ordered Cd₀.₂₅Hg₀.₂₅Zn₀.₅Se in P1, neutral vacancy on the Hg sublattice, 32-atom supercell, referenced to the pure elements by GGA-PBEsol → formation energy E_f 2.0 eV
La₂Ag₃GaAl₄ in P4̄m2, neutral vacancy on the Al sublattice (site 3 of 3), 30-atom supercell, referenced to the pure elements by PET-OMat-S (machine-learned potential) → formation energy E_f 1.3 eV
MgRuNiAl in F-43m, neutral Al-on-Ni antisite, 32-atom cell, from the pure elements by MACE-MPA-0 (machine-learned potential) → formation energy E_f 0.3 eV
ordered GaTe₀.₁₂₅Se₀.₆₂₅S₀.₂₅ in P3m1, neutral vacancy on the Se sublattice (site 5 of 5), 48-atom supercell, referenced to the pure elements by HSE06+D3(BJ) (remark: doubtful: it includes the strain energy of another functional's geometry) → formation energy E_f 3.5 eV
ordered Ge₀.₅Si₄.₅C in Pmm2, neutral vacancy on the Si sublattice (site 6 of 9), 48-atom supercell, referenced to the pure elements by OFR2 (remark: doubtful: it includes the strain energy of another functional's geometry) → formation energy E_f 2.1 eV
ordered Ga₀.₅Al₀.₅As₀.₂₅Sb₀.₇₅ in Pmm2, neutral Sb antisite on the As site, 32-atom supercell, referenced to the pure elements by PET-OMat-S (machine-learned potential) → formation energy E_f 0.5 eV
IrZnGa₄ in I4/mcm, neutral vacancy on the Ir sublattice, 24-atom supercell, referenced to the pure elements by MACE-MPA-0 (machine-learned potential) → formation energy E_f 2.0 eV
Ba₂LuInSe₅ in P2₁, neutral In antisite on the Lu site, 36-atom supercell, referenced to the pure elements by AM05 (remark: doubtful: it includes the strain energy of another functional's geometry) → formation energy E_f 3.5 eV
Ba₃InSe₄Cl in I4/mcm, neutral vacancy on the Ba sublattice (9-fold site), 36-atom supercell, referenced to the pure elements by r²SCAN → formation energy E_f 6.9 eV
RhCo₃Sb₁₂ in R3̄, neutral Co antisite on the Sb site (next to 2 Co), 32-atom supercell, referenced to the pure elements by MACE-MPA-0 (machine-learned potential) → formation energy E_f 2.9 eV
Y₃Pd₂In₃ in P31m, neutral Y antisite on the In site, 24-atom supercell, referenced to the pure elements by r²SCAN → formation energy E_f 0.8 eV
Ga₂Al₂N₃As in Cm, neutral Al antisite on the Ga site (site 4 of 4), 32-atom supercell, referenced to the pure elements by SevenNet-0 (machine-learned potential) → formation energy E_f -1.3 eV
InAsO₄ in Cmcm, neutral vacancy on the In sublattice, 36-atom supercell, referenced to the pure elements by r2SCAN+D3(BJ) (remark: doubtful: it includes the strain energy of another functional's geometry) → formation energy E_f 10.1 eV
CaLaSe2 in P4/mmm, neutral La vacancy, 32-atom cell, from the pure elements by r2SCAN+SOC (remark: doubtful: it includes the strain energy of another functional's geometry) → formation energy E_f 1.9 eV
CsGaSe₂ in C2/c, neutral vacancy on the Cs sublattice, 32-atom supercell, referenced to the pure elements by r²SCAN → formation energy E_f 4.0 eV
Li₂In₂SiS₆ in Cc, neutral Li antisite on the Si site, 44-atom supercell, referenced to the pure elements by LDA (remark: doubtful: it includes the strain energy of another functional's geometry) → formation energy E_f 2.5 eV